{"compound": "β-cristobalite-type germania", "space_group": "I4̄2d", "method": "GAM", "Hill-averaged shear modulus G_H [GPa]": 20.49, "E_Hill [GPa]": 50.37, "elastic stiffness coefficient c11 [GPa]": 65.10, "elastic stiffness coefficient c12 [GPa]": -3.54, "elastic stiffness coefficient c13 [GPa]": 26.47, "measured": "GeO2 (amorphous): Young's modulus 43.1 GPa; GeO2 (amorphous, vitreous): shear modulus 18.1 GPa (298 K)"}
{"compound": "In₄AgNi₃", "space_group": "P4/mmm", "system": "P4/mmm order with 33% unlike pairs", "method": "DFT-r2SCAN", "electronic density of states near the Fermi level (within about 0.4 eV) [states/eV per atom]": 0.403, "energy relative to the ordered Im3̄m structure [meV atom⁻¹]": -31.09}
{"compound": "MnZnGa4O8", "space_group": "F-43m", "method": "PBEsol+DMFT", "calculated bandgap energy [eV]": 3.03}
{"compound": "NiRu₄", "space_group": "Immm", "method": "DFT-PBEsol", "average volume per atom [A^3/atom]": 12.8}
{"compound": "IrCuAg₂Co₂", "space_group": "C2/m", "method": "DFT (LDA)", "electronic density of states near the Fermi level (within about 0.4 eV) [states/eV per atom]": 1.012, "spin polarization near E_F [%]": -50.53, "max. atomic spin moment m_s [Bohr magnetons]": 1.734}
{"compound": "SnTiAgS₄", "space_group": "Imma", "system": "+1% uniaxial strain along [001]", "method": "DFT (LDA)", "calculated bandgap energy [eV]": 0.00}
{"compound": "RuN₄", "space_group": "P1̄", "method": "DFT-HSE06", "electronic density of states near the Fermi level (within about 0.2 eV) [states/eV per atom]": 0.017}
{"compound": "GaCuAgY", "space_group": "F4̄3m", "method": "DFT-r2SCAN", "E_form [eV per atom]": -0.31}
{"compound": "Ba2Ir2Al7Cd", "space_group": "P2/m", "method": "MACE-MPA-0 (machine-learned potential)", "remark": "without LO-TO splitting", "highest-frequency Γ mode without LO–TO splitting [cm⁻¹]": 423}
{"compound": "Zr4C3P", "space_group": "R-3m", "method": "DFT-PBEsol", "E_form [eV per atom]": -1.06}
{"compound": "C₆H₁₆I₂N₂Pd", "space_group": "C2/c", "method": "r²SCAN+rVV10", "calculated bandgap energy [eV]": 1.91}
{"compound": "CdHgZnSe3", "space_group": "P3m1", "method": "DFT-PBEsol", "lowest ω_opt(Γ) (< 0 if imaginary) [cm⁻¹]": 23.69}
{"compound": "Ni₂CoTi₂Si₄", "space_group": "P3̄m1", "method": "MACE-MPA-0 (machine-learned potential)", "average volume per atom [A^3/atom]": 14.2}
{"compound": "CdMgGe", "space_group": "F4̄3m", "method": "MS0", "calculated bandgap energy [eV]": 0.00}
{"compound": "HfAg₂SO₆", "space_group": "Fm3̄m", "method": "DFT-HSE06", "remark": "doubtful: two programs disagree under PBEsol", "E_form [eV per atom]": -1.30}
{"compound": "Ta4FeZn", "space_group": "P4/mmm", "method": "MACE-MPA-0 (machine-learned potential)", "average volume per atom [A^3/atom]": 16.3}